First-principles data

compound	space group	system	expt.	method	remark	result
B2 LiMg	Pm-3m	-	-	DFT-LDA	-	bulk modulus K 29 GPa
Ga₅AlBi₆	P3m1, #156	-	-	PET-OMAD-S (machine-learned potential)	-	softest optical mode frequency at q = 0 (negative if unstable) 18.51 cm-1
TiOF2	P4/mmm	at 3 GPa	-	HSE06 hybrid DFT	-	calculated smallest direct gap 3.958 eV
FeCo₂Ni	C2/m, #12	-	-	EAM (force field)	-	atomic volume 11.2 Å^3/atom
Cd₂PtZn	P4/mmm, #123	(001) plane strained biaxially by -2.4%	-	DFT (PBEsol)	-	unit cell dimension a 3.402 Å; lattice constant c 5.835 Å; mass per unit volume 11.94 g/cm³; average nearest-neighbor distance 2.811 Å; shortest Pt nearest-neighbour distance 2.809 Å; maximum first-shell bond length around platinum 2.917 Å
GaAlInB₅N₈	Pm, #6	(001) plane strained biaxially by -0.75%	-	PBE+D3(BJ)	-	calculated bandgap 2.77 eV
GdBiFe₂O₆	Pmc2₁, #26	-	-	PBE+U	-	atomic volume 12.1 Å^3/atom
Cs₂NiO₂	I4/mmm, #139	-	-	DFT (PBEsol)	-	atomic volume 25.4 Å^3/atom
NaNbCl₆	-	two-dimensional (2D) nanosheet, -1.5% equibiaxial in-plane strain	-	r2SCAN+D3(BJ)-ATM	-	E_strain 0.840 meV atom⁻¹; mean normal membrane stress (tension positive) -0.343 N/m
rock salt GeC	Fm-3m, #225	-	-	DFT-LDA	-	mass per unit volume 7.019 g/cm³; average nearest-neighbor distance 2.155 Å; unit cell dimension a 4.311 Å; minimum Ge–neighbor distance d_min 2.155 Å
CsTlTiF6	P3m1	-3% uniaxial strain along [11-20], other dimensions held	-	DFT (PBE)	doubtful	electron band mass 7.29 m_e
SrF₂	P4₂/mnm, #136	-	SrF2 (Fm-3m): formation enthalpy = -1214 kJ/mol (298 K)	PET-MAD-S 1.6+D3(BJ) (machine-learned potential)	-	E_f -4.17 eV per atom